Calculated properties

Q: What does r²SCAN give for SnPt4La (space group No. 216)?
A: The interband ε2 at 3 eV is 16 and the interband ε2 at 5 eV is 8.6.

Q: What does r²SCAN give for PtCoMoV (space group No. 47)?
A: The interband ε2 at 0.5 eV is 64, the interband ε2 at 0.75 eV is 64, the interband ε2 at 1 eV is 62, the interband ε2 at 1.25 eV is 49, the interband ε2 at 1.5 eV is 42 and the interband ε2 at 2 eV is 33.

Q: What does r²SCAN give for TiIr2Ge (space group No. 139)?
A: The interband ε2 at 0.5 eV is 32, the interband ε2 at 0.75 eV is 31, the interband ε2 at 1 eV is 32, the interband ε2 at 1.25 eV is 29, the interband ε2 at 1.5 eV is 21 and the interband ε2 at 2 eV is 19.

Q: What does r²SCAN+rVV10 give for Cs2CaYbAs2 (space group P-4m2)?
A: The interband ε2 at 3 eV is 6.2 and the interband ε2 at 5 eV is 4.9.

Q: What does r²SCAN give for Sc5TeSe5 (space group No. 12)?
A: The interband ε2 at 3 eV is 5.7 and the interband ε2 at 5 eV is 8.5.

Task: estimate the r²SCAN result for RuNi4W (space group No. 216).
Answer: interband ε2 at 3 eV 23 and interband ε2 at 5 eV 7.0

Task: estimate the r²SCAN result for MoVB3 (space group No. 63).
Answer: interband ε2 at 3 eV 14 and interband ε2 at 5 eV 13

Q: What does r²SCAN give for Cd2PdRhLi4 (space group No. 115)?
A: The interband ε2 at 0.5 eV is 38, the interband ε2 at 0.75 eV is 79, the interband ε2 at 1 eV is 42, the interband ε2 at 1.25 eV is 20, the interband ε2 at 1.5 eV is 16 and the interband ε2 at 2 eV is 12.

Task: estimate the r²SCAN result for GaZnBa (space group No. 64).
Answer: interband ε2 at 0.5 eV 42, interband ε2 at 0.75 eV 31, interband ε2 at 1 eV 28, interband ε2 at 1.25 eV 24, interband ε2 at 1.5 eV 19 and interband ε2 at 2 eV 8.4

Task: estimate the r²SCAN result for Sc6C2NS2 (space group C2/m).
Answer: interband ε2 at 3 eV 6.5 and interband ε2 at 5 eV 7.2

Q: What does r²SCAN give for Ga5ZnSr2 (space group No. 63)?
A: The interband ε2 at 0.5 eV is 42, the interband ε2 at 0.75 eV is 30, the interband ε2 at 1 eV is 22, the interband ε2 at 1.25 eV is 27, the interband ε2 at 1.5 eV is 28 and the interband ε2 at 2 eV is 24.

Q: What does r²SCAN give for BaCa2Ag6 (space group P6/mmm)?
A: The interband ε2 at 0.5 eV is 46, the interband ε2 at 0.75 eV is 26, the interband ε2 at 1 eV is 16, the interband ε2 at 1.25 eV is 20, the interband ε2 at 1.5 eV is 19 and the interband ε2 at 2 eV is 9.7.

Task: estimate the r²SCAN result for Al2ZnV (space group No. 119).
Answer: interband ε2 at 0.5 eV 26, interband ε2 at 0.75 eV 22, interband ε2 at 1 eV 19, interband ε2 at 1.25 eV 15, interband ε2 at 1.5 eV 13 and interband ε2 at 2 eV 17

Q: What does r²SCAN give for La4Si3 (space group No. 220)?
A: The interband ε2 at 3 eV is 14 and the interband ε2 at 5 eV is 7.5.

Q: What does r²SCAN give for Zn4Mg3Ca2 (space group No. 64)?
A: The interband ε2 at 0.5 eV is 112, the interband ε2 at 0.75 eV is 58, the interband ε2 at 1 eV is 41, the interband ε2 at 1.25 eV is 33, the interband ε2 at 1.5 eV is 27 and the interband ε2 at 2 eV is 14.

Q: What does r²SCAN give for K3CeF8 (space group Pm-3m)?
A: The interband ε2 at 3 eV is 0.00 and the interband ε2 at 5 eV is 0.95.

Q: What does r²SCAN give for GaMnV (space group No. 194)?
A: The interband ε2 at 0.5 eV is 23, the interband ε2 at 0.75 eV is 15, the interband ε2 at 1 eV is 17, the interband ε2 at 1.25 eV is 22, the interband ε2 at 1.5 eV is 21 and the interband ε2 at 2 eV is 22.

Q: What does r²SCAN give for Ni8N (space group No. 225)?
A: The interband ε2 at 3 eV is 11 and the interband ε2 at 5 eV is 7.5.

Q: What does r²SCAN give for Pt2Pd6Zr (space group No. 136)?
A: The interband ε2 at 0.5 eV is 83, the interband ε2 at 0.75 eV is 57, the interband ε2 at 1 eV is 39, the interband ε2 at 1.25 eV is 35, the interband ε2 at 1.5 eV is 27 and the interband ε2 at 2 eV is 22.

Q: What does r²SCAN give for GaZr5 (space group No. 65)?
A: The interband ε2 at 0.5 eV is 81, the interband ε2 at 0.75 eV is 63, the interband ε2 at 1 eV is 53, the interband ε2 at 1.25 eV is 43, the interband ε2 at 1.5 eV is 34 and the interband ε2 at 2 eV is 23.

Q: What does r²SCAN give for LaPt2Zn (space group R-3m)?
A: The interband ε2 at 0.5 eV is 41, the interband ε2 at 0.75 eV is 58, the interband ε2 at 1 eV is 37, the interband ε2 at 1.25 eV is 22, the interband ε2 at 1.5 eV is 19 and the interband ε2 at 2 eV is 18.

Task: estimate the r²SCAN result for GaCaGe (space group No. 12).
Answer: interband ε2 at 0.5 eV 13, interband ε2 at 0.75 eV 14, interband ε2 at 1 eV 15, interband ε2 at 1.25 eV 18, interband ε2 at 1.5 eV 21 and interband ε2 at 2 eV 24

Task: estimate the r²SCAN result for Au3Ba (space group No. 166).
Answer: interband ε2 at 0.5 eV 14, interband ε2 at 0.75 eV 41, interband ε2 at 1 eV 34, interband ε2 at 1.25 eV 29, interband ε2 at 1.5 eV 17 and interband ε2 at 2 eV 8.0

Q: What does r²SCAN give for Zr6As2S (space group C2/m)?
A: The interband ε2 at 0.5 eV is 58, the interband ε2 at 0.75 eV is 42, the interband ε2 at 1 eV is 36, the interband ε2 at 1.25 eV is 28, the interband ε2 at 1.5 eV is 25 and the interband ε2 at 2 eV is 20.

Task: estimate the r²SCAN result for HfZr2N3 (space group Immm).
Answer: interband ε2 at 3 eV 0.80 and interband ε2 at 5 eV 3.0

Task: estimate the r²SCAN result for NiZn2 (space group Cmcm).
Answer: interband ε2 at 0.5 eV 59, interband ε2 at 0.75 eV 41, interband ε2 at 1 eV 27, interband ε2 at 1.25 eV 21, interband ε2 at 1.5 eV 21 and interband ε2 at 2 eV 14

Q: What does r²SCAN give for Al2Ga2MgCa (space group No. 164)?
A: The interband ε2 at 0.5 eV is 49, the interband ε2 at 0.75 eV is 17, the interband ε2 at 1 eV is 21, the interband ε2 at 1.25 eV is 23, the interband ε2 at 1.5 eV is 29 and the interband ε2 at 2 eV is 26.

Q: What does r²SCAN give for WGeAs (space group No. 12)?
A: The interband ε2 at 3 eV is 18 and the interband ε2 at 5 eV is 19.

Task: estimate the r²SCAN result for AuAg3Hf4 (space group No. 99).
Answer: interband ε2 at 0.5 eV 9.3, interband ε2 at 0.75 eV 6.4, interband ε2 at 1 eV 12, interband ε2 at 1.25 eV 18, interband ε2 at 1.5 eV 25 and interband ε2 at 2 eV 21

Task: estimate the r²SCAN result for Cu3Ba3Si2 (space group No. 166).
Answer: interband ε2 at 0.5 eV 16, interband ε2 at 0.75 eV 12, interband ε2 at 1 eV 14, interband ε2 at 1.25 eV 16, interband ε2 at 1.5 eV 14 and interband ε2 at 2 eV 13

Q: What does r²SCAN give for Ti8IrPd3 (space group P4/mmm)?
A: The interband ε2 at 0.5 eV is 38, the interband ε2 at 0.75 eV is 46, the interband ε2 at 1 eV is 39, the interband ε2 at 1.25 eV is 36, the interband ε2 at 1.5 eV is 36 and the interband ε2 at 2 eV is 28.

Task: estimate the r²SCAN result for skutterudite Os4PrSb12.
Answer: interband ε2 at 0.5 eV 8.0, interband ε2 at 0.75 eV 2.2, interband ε2 at 1 eV 3.3, interband ε2 at 1.25 eV 19, interband ε2 at 1.5 eV 17 and interband ε2 at 2 eV 16